Simulation summary

- tetragonal S3 W1 (P$\bar{4}$2$_1$m, No. 113): PBE+D3(BJ) energy per atom referenced to the P4/nmm structure -111.0 meV/atom
- hexagonal WO$_3$ (P6/mmm, No. 191): r2SCAN meta-GGA (remark: doubtful: it includes the strain energy of another functional's geometry) energy per atom referenced to the P4/nmm structure 36.09 meV/atom
- orthorhombic Bi1 F1 O1 (Pbcm, No. 57): DFT-LDA energy per atom referenced to the P4/nmm structure -0.18 meV/atom
- cubic Ag1 Zr1 (Pm$\bar{3}$m, No. 221): rev-vdW-DF2 (remark: doubtful: it includes the strain energy of another functional's geometry) energy per atom referenced to the P4/nmm structure 146.9 meV/atom
- tetragonal ordered PbS$_{0.5}$Se$_{0.5}$ (P4mm, No. 99): r2SCAN meta-GGA (remark: doubtful: it includes the strain energy of another functional's geometry) energy per atom referenced to the P4/nmm structure 3.09 meV/atom
- hexagonal Fe1 Se1 (P6$_3$/mmc, No. 194): DFT-LDA (remark: doubtful: it includes the strain energy of another functional's geometry) energy per atom referenced to the P4/nmm structure 169.2 meV/atom
- cubic Ag1 I1 (F$\bar{4}$3m, No. 216), starting from the zincblende phase: r2SCAN meta-GGA (remark: doubtful: it includes the strain energy of another functional's geometry) energy per atom referenced to the P4/nmm structure -14.34 meV/atom
- hexagonal Cu1 Ni1 (P$\bar{6}$m2, No. 187): EAM (force field) energy per atom referenced to the P4/nmm structure -28.49 meV/atom